Calculated properties

The (110) surface of ScIrCoSn in F-43m (8.9 Å film) was studied in PBEsol+DMFT, where its max. long-lived d moment (PM state) equals 0.711 μ_B, its maximum short-time (τ = 0) d-shell moment equals 1.527 μ_B and its m*/m<sub>band</sub> equals 1.843.

Within DFT-PBEsol, a sheet of In3Se4 is found to have a near-Fermi-level density of states (DOS, window half-width ≈ 0.4 eV) of 0.179 states/eV per atom.

Within optPBE-vdW, the neutral Rh vacancy (V<sub>Rh</sub>) in RhCo<sub>2</sub> in Fd-3m, #227 (Co-rich case, periodic cell with 24 atoms) (remark: doubtful: it includes the strain energy of another functional's geometry) is found to have a defect formation enthalpy ΔH<sub>f</sub> of 2.26 eV.

Within rVV10, a (0 0 1) slab of Ti<sub>2</sub>ZnN in Cmcm, #63 (4.1 Å thin film) is found to have a work function of 3.90 eV.

Within HISS, the (11-20) surface of Y3ScC2Se2 in P3m1 (7.3 Å film) is found to have a calculated minimum vertical band gap of 2.132 eV.

A (11-20) slab of BaSrCu<sub>2</sub>Si<sub>2</sub> in P-3m1, #164 (4.1 Å thin film) was studied in DFT (LDA), where its near-Fermi-level density of states (DOS, window half-width ≈ 0.2 eV) equals 0.907 states/eV per atom.

Within MS0, a Sb-on-P substitution (Sb<sub>P</sub>) in Cu<sub>2</sub>PS<sub>4</sub> in I-42m, #121 (on 1 of 8 sublattice sites) (remark: doubtful: it includes the strain energy of another functional's geometry) is found to have a ΔE<sub>sub</sub> of 1.25 eV.

A (10-10) slab of YSeF in P6<sub>3</sub>/mmc, #194 (7.0 Å thin film) was studied in vdW-DF-cx (remark: doubtful: it includes the strain energy of another functional's geometry), where its γ<sub>surf</sub> equals 0.96 J m-2.

Within DFT-PBEsol, the neutral Sn vacancy (V<sub>Sn</sub>) in Ba<sub>4</sub>SnP in P4/mmm, #123 (supercell of 24 atoms) is found to have a near-Fermi-level density of states (DOS, window half-width ≈ 0.4 eV) of 0.798 states/eV per atom.

A (1 1 0) slab of Ag<sub>2</sub>Cu<sub>7</sub> in Immm, #71 (6.3 Å thin film) was studied in r²SCAN+SOC (remark: doubtful), where its near-Fermi-level density of states (DOS, window half-width ≈ 0.2 eV) equals 0.301 states/eV per atom.

Within DFT (LDA), a (0 0 1) slab of Ba<sub>2</sub>Mg<sub>2</sub>ScBi<sub>4</sub> in C2/m, #12 (21.6 Å thin film) is found to have a work function of 2.31 eV.

A Zr-on-Ti substitution (Zr<sub>Ti</sub>) in Ti<sub>2</sub>Ni<sub>3</sub>Si<sub>4</sub> in P-3m1, #164 (on 1 of 8 sublattice sites) was studied in DFT-HSE06, where its near-Fermi-level density of states (DOS, window half-width ≈ 0.4 eV) equals 0.296 states/eV per atom.